Calculations on BaSrHgP2 (P3m1) (on the lattice of BaSrHgAs2) with PBEsol yield a mean distance to the nearest neighbour of 2.969 Å and a mean distance from the P site to its first shell of neighbours of 3.063 Å.
Calculations on NbWS$_{4}$ (Cm, No. 8) (ε$_{biax}$ = +2% in the (100) plane, all other strains zero) with r2SCAN+D3(BJ) yield a mean distance to the nearest neighbour of 2.430 Å, a shortest distance from S to its first shell of neighbours of 2.417 Å and a longest distance from S to its first shell of neighbours of 2.496 Å.
With PBEsol, we obtain for DyLaNi$_{2}$C$_{4}$ (Amm2, No. 38) (ε$_{biax}$ = +2.4% in the (001) plane, all other strains zero) a mean distance to the nearest neighbour of 1.853 Å, a shortest distance from Ni to its first shell of neighbours of 1.963 Å and a longest distance from Ni to its first shell of neighbours of 2.001 Å.
With PBEsol, we obtain for Ba2AlTaO6 (P4/mmm) (on the lattice of Sr2AlTaO6) a mean distance to the nearest neighbour of 2.091 Å and a mean distance from the Ba site to its 12 nearest neighbours of 2.771 Å.
With PBE, we obtain for AlCu (R-3m) (on the lattice of PtCu) a mean distance to the nearest neighbour of 2.678 Å and a mean distance from the Al site to its 12 nearest neighbours of 2.706 Å.
With PBE, we obtain for an isolated sheet of ZrSSe a mean distance to the nearest neighbour of 2.613 Å, a height between the outermost atoms of 3.028 Å, a lattice constant a of 3.735 Å and a mean distance from the Zr site to its 6 nearest neighbours of 2.637 Å.
With PBEsol, we obtain for tetragonal rutile SnO$_{2}$ (ε$_{biax}$ = +3.6% in the (001) plane, all other strains zero) a mean distance to the nearest neighbour of 2.094 Å, a shortest distance from O to its first shell of neighbours of 2.094 Å and a longest distance from O to its first shell of neighbours of 2.155 Å.
Calculations on Sc$_{2}$AlBN$_{4}$ (Cm, No. 8) (in the unit cell of Ga$_{2}$AlBN$_{4}$) with PBE yield a mean distance to the nearest neighbour of 1.757 Å and a mean distance from the Sc site to its 4 nearest neighbours of 2.045 Å.
With PBEsol, we obtain for TaTiSiGe (Pm) (on the lattice of ZrTiSiGe) a mean distance to the nearest neighbour of 2.581 Å and a mean distance from the Ta site to its 7 nearest neighbours of 2.733 Å.
With PBEsol, we obtain for Ni$_{3}$Sn$_{4}$ (C2/m, No. 12) (ε$_{biax}$ = -3% in the (100) plane, all other strains zero) a mean distance to the nearest neighbour of 2.513 Å, a shortest distance from Ni to its first shell of neighbours of 2.476 Å and a longest distance from Ni to its first shell of neighbours of 2.714 Å.
With PBEsol, we obtain for CdPbSSe (R3m) (on the lattice of CdHgSSe) a mean distance to the nearest neighbour of 2.504 Å and a mean distance from the Pb site to its 4 nearest neighbours of 2.696 Å.
With PBE, we obtain for TlGa$_{2}$P$_{3}$ (I$\bar{4}$m2, No. 119) (in the unit cell of TlIn$_{2}$P$_{3}$) a mean distance to the nearest neighbour of 2.570 Å and a mean distance from the Ga site to its 4 nearest neighbours of 2.541 Å.
With PBEsol, we obtain for In$_{2}$GaAlO$_{6}$ (Cm, No. 8) (+2.25% shear deformation between [100] and [010]) a mean distance to the nearest neighbour of 1.873 Å, a shortest distance from O to its first shell of neighbours of 1.766 Å and a longest distance from O to its first shell of neighbours of 1.870 Å.
With PBE, we obtain for MgCdSn2O6 (Cm) (-3% uniaxial strain along [100], other dimensions held) a mean distance to the nearest neighbour of 2.041 Å, a shortest distance from O to its first shell of neighbours of 1.972 Å and a longest distance from O to its first shell of neighbours of 2.244 Å.
Calculations on Fe4SnGe7 (Amm2) (+2% biaxial strain in the (100) plane, other dimensions held) with PBEsol yield a mean distance to the nearest neighbour of 2.528 Å, a shortest distance from Sn to its first shell of neighbours of 2.656 Å and a longest distance from Sn to its first shell of neighbours of 3.225 Å.
Calculations on BiIn$_{2}$GaSe$_{6}$ (R3, No. 146) (+5.4% shear deformation between [11$\bar{2}$0] and [0001]) with PBE yield a mean distance to the nearest neighbour of 2.681 Å, a shortest distance from Se to its first shell of neighbours of 2.606 Å and a longest distance from Se to its first shell of neighbours of 3.070 Å.